[r2SCAN] LiSrAs (P-6m2, #187), elements: metals (remark: another defect is cheaper): energy of the cheapest swap of two unlike atoms = 2.99 eV
[r2SCAN] CsAgThTe3 (Cmcm, #63), elements: metals (remark: another defect is cheaper): energy of the cheapest swap of two unlike atoms = 2.27 eV
[r2SCAN+rVV10] W2TeSe3 (P3m1, #156), elements: metals: energy of the cheapest swap of two unlike atoms = 7.31 eV
[r2SCAN] FeWN2 (P63/mmc, #194), elements: metals: energy of the cheapest swap of two unlike atoms = 2.55 eV
[r2SCAN+rVV10] Ag2HgSnSe4 (Pmn21, #31), elements: metals: energy of the cheapest swap of two unlike atoms = 0.12 eV
[r2SCAN] Sr29Ac2O32 (C2/m), elements: metals: energy of the cheapest swap of two unlike atoms = -0.02 eV
[r2SCAN+rVV10] GeOsS (Pmn21, #31): energy of the cheapest swap of two unlike atoms = 5.10 eV
[r2SCAN] Mn10Zn2C5 (C2/m, #12), elements: metals: energy of the cheapest swap of two unlike atoms = 1.49 eV
[r2SCAN] In8W7Se15S7 (P-3): energy of the cheapest swap of two unlike atoms = 8.77 eV
[r2SCAN+rVV10] Ge4Te3Se4 (P-1, #2), elements: metals: energy of the cheapest swap of two unlike atoms = 1.72 eV
[HSE06] stannite CuZn2GaSe4 (I-42m, #121): energy of the cheapest swap of two unlike atoms = 0.27 eV
[r2SCAN+rVV10] RaAg2SiSe4 (I222), elements: metals (remark: another defect is cheaper): energy of the cheapest swap of two unlike atoms = 1.29 eV
[r2SCAN+rVV10] W3Te2S4 (C2), elements: metals: energy of the cheapest swap of two unlike atoms = 8.86 eV
[r2SCAN] Mo4Co3 (P6/mmm, #191): energy of the cheapest swap of two unlike atoms = 0.62 eV
[r2SCAN] Hf5Ru3 (P4/mmm): energy of the cheapest swap of two unlike atoms = 1.68 eV
[r2SCAN] PrRhS3 (Pnma, #62), elements: metals: energy of the cheapest swap of two unlike atoms = 3.84 eV